We ran AM05 on C2TaV (space group P4/mmm) and found that its D(E) averaged from about 0.2 eV below to about 0.2 eV above EF is 0.487 states/eV per atom, its average electron speed at the Fermi level is 5.343 10⁵ m/s, its Voigt–Reuss–Hill shear modulus is 231.9 GPa, its VRH-averaged elastic modulus E is 563.9 GPa, its elastic stiffness c11 is 639.5 GPa and its elastic stiffness c12 is 238.2 GPa.